First-principles data

* hydroxylated rutile SnO2 (110) surface with terminal and bridging OH densities of 4.7 and 4.7 nm⁻² respectively, reaction O-H* + Sn(tBu)(NMe2)3 → O-Sn(tBu)(NMe2)2* + HNMe2 (first ligand exchange), 1.29 nm² surface cell: r²SCAN+rVV10 (remark: sensitive to the slab's thickness) Sn-O bond length of the newly formed bond in the product 2.05 Å
* diamond (Fd-3m) with Sn on 0.781% of the C sites (1.4×10²¹ cm⁻³), periodic array of neutral dopants, at the undoped r2SCAN lattice, no spin-orbit coupling: r2SCAN (remark: not checked against measurements) rms electron–impurity matrix element times supercell volume at momentum transfer 0.88 Å⁻¹, 0.00 eV from the band edge 12 eV Å³